r²SCAN+rVV10 predicts that I41/amd Mo2N(101) on I-42d CuInTe2(110) has a shortest distance across of 2.63 Å and an interface dipole of -0.57 eV.
r²SCAN+rVV10 gives SiGe (110) with a V2AlC (0001) overlayer a shortest distance across of 2.35 Å and an interface dipole of 0.06 eV.
r²SCAN+rVV10 gives P63/mmc Hf(10-11) on I41/amd HfSiO4(100) a shortest distance across of 2.10 Å and an interface dipole of 0.12 eV.
r²SCAN+rVV10 predicts that Pm-3m LaCd(100) on Pnma Sb2Se3(100) has a shortest distance across of 2.85 Å and an interface dipole of -2.17 eV.
r²SCAN+rVV10 predicts that Pnma NiSi(001) on I4/mmm Sr2ZnN2(001) has a shortest distance across of 1.73 Å and an interface dipole of 3.31 eV.
r²SCAN+rVV10 predicts that MgTe2 (100) with a CoSn (20-21) overlayer has a shortest distance across of 2.36 Å and an interface dipole of 0.05 eV.
r²SCAN+rVV10 predicts that P63/mmc Re(0001) on Pnma Sr3SiO(100) has a shortest distance across of 2.51 Å and an interface dipole of 3.09 eV.
r²SCAN+rVV10 predicts that P63/mmc Ti3Al(0001) on P-3m1 SrMg2As2(0001) has a shortest distance across of 2.63 Å and an interface dipole of 1.64 eV.
r²SCAN+rVV10 predicts that SrIn2P2 (0001) with a TiB2 (0001) overlayer has a shortest distance across of 2.62 Å and an interface dipole of 0.81 eV.
r²SCAN+rVV10 gives SiC (110) (F-43m) with an YB12 (110) overlayer a shortest distance across of 1.62 Å and an interface dipole of 0.60 eV.
r²SCAN+rVV10 predicts that rhombohedral BaTiO3 (11-20) with a Cr2AlC (10-10) overlayer has a shortest distance across of 1.82 Å and an interface dipole of 0.78 eV.
r²SCAN+rVV10 gives Pr2O2S (01-11) with a NbRu (111) overlayer a shortest distance across of 2.04 Å and an interface dipole of 1.41 eV.
r²SCAN+rVV10 gives Se (10-10) with an Ir (111) overlayer a shortest distance across of 2.39 Å and an interface dipole of 0.58 eV.
r²SCAN+rVV10 gives ZnTe (110) with a NdTe (100) overlayer a shortest distance across of 3.01 Å and an interface dipole of -0.76 eV.
r²SCAN+rVV10 predicts that C2/m Ni3Sn4(001) on Amm2 BaTiO3(100) has a shortest distance across of 1.93 Å and an interface dipole of 0.17 eV.
r²SCAN+rVV10 gives P63/mmc ZrNi3(10-10) on Cmce Bi2TeO6(110) a shortest distance across of 1.90 Å and an interface dipole of -0.73 eV.
r²SCAN+rVV10 gives Pa-3 PdAs2(100) on P4mm BaTiO3(210) a shortest distance across of 1.83 Å and an interface dipole of 1.74 eV.
r²SCAN+rVV10 gives cubic HfO2 (110) with a Ti (0001) overlayer a shortest distance across of 1.94 Å and an interface dipole of 2.82 eV.
r²SCAN+rVV10 predicts that BaZrO3 (110) with a HfB12 (110) overlayer has a shortest distance across of 1.39 Å and an interface dipole of 1.48 eV.
r²SCAN+rVV10 gives AlInP2 (100) [zincblende (110)] with a Lu (10-10) overlayer a shortest distance across of 2.64 Å and an interface dipole of -0.84 eV.
r²SCAN+rVV10 gives Fm-3m ThGe(100) on F-43m GaP(100) a shortest distance across of 2.37 Å and an interface dipole of -0.41 eV.
r²SCAN+rVV10 predicts that K2S3 (010) with a TmMg (100) overlayer has a shortest distance across of 2.72 Å and an interface dipole of -1.10 eV.
r²SCAN+rVV10 gives R-3m PtTe(0001) on I4/mmm SrO2(001) a shortest distance across of 1.86 Å and an interface dipole of -0.28 eV.
r²SCAN+rVV10 predicts that CaO (100) with a rhombohedral LaAlO3 (01-12) overlayer has a shortest distance across of 2.29 Å.